- Au2InGa2 (P6_3/mmc), neutral Ga vacancy, 30-atom supercell: r2SCAN meta-GGA mean outward shift of the defect site's first shell of neighbours 0.050 Å, largest shift of a host atom 0.113 Å
- GaAl4Sb5 (Imm2), (100) slab, 4.4 Å slab: r2SCAN meta-GGA (remark: doubtful: it includes the strain energy of another functional's geometry) surface energy 0.53 J/m²
- Sr2CaF6 (P-3m1), (11-20) slab, 3.9 Å slab: HSE06@PBE ionization potential 8.87 eV
- HfPdBi (I4mm), (110) slab, 7.2 Å slab: DFT (PBE) work function 3.90 eV
- 1T-PtTe2, neutral H interstitial, 27-atom supercell: r2SCAN meta-GGA density of states within about 0.4 eV of the Fermi level 0.331 states/eV per atom
- Sb2S3 (R-3m), free-standing 2D crystal, 1L: PBE+D3 ionization potential 6.12 eV
- Ba2ZnSb2 (C2/c), Au substituting for Zn, 1 in 6: MACE-MPA-0 (machine-learned potential) substitution energy 0.09 eV
- CdMg2ZnO4 (Pm), neutral interstitial Cd, 32-atom cell, chemical potentials of the pure elements: SevenNet-l3i5 (machine-learned potential) defect formation energy 3.15 eV
- B1 PbTe, neutral Pb vacancy, 32-atom supercell: WC (remark: doubtful) net spin moment of the cell 0.001 μB
- Ru2CoCuAl2 (Cmmm), (100) slab, 8.2 Å slab: WC (remark: doubtful: it includes the strain energy of another functional's geometry) surface energy 2.55 J/m²
- MnFe6 (C2/m), (001) slab, 16.9 Å slab: DFT (PBE) (remark: doubtful) density of states within about 0.2 eV of the Fermi level 1.230 states/eV per atom, spin polarisation near the Fermi level -4.03 %, largest spin moment on one atom 2.714 μB
- KZnLaH6 (P3m1), neutral H vacancy (site 2 of 2), 54-atom cell, chemical potentials of the pure elements: RPBE (remark: doubtful: it includes the strain energy of another functional's geometry) defect formation energy 0.86 eV
- Zr3CN, (0001) film, about 10 Å thick, with Si for the outermost C: DFT (PBEsol) work function 5.10 eV
- Ga2O3 (P-1), neutral H interstitial, 30-atom cell: DFT (PBE) theoretical widest gap near the Fermi level 1.859 eV, theoretical gap between filled and empty levels 0.000 eV [experimental value: undoped Ga2O3 (monoclinic, C2/m): band gap 4.9 eV]
- η-AuSn4 (Ccce), (001) slab, 10.0 Å slab: revPBE theoretical band gap 0.00 eV
- GaSb (I-4m2): PBEsol+D3(BJ) density of states within about 0.2 eV of the Fermi level 0.393 states/eV per atom, mean Fermi velocity 11.91 10⁵ m/s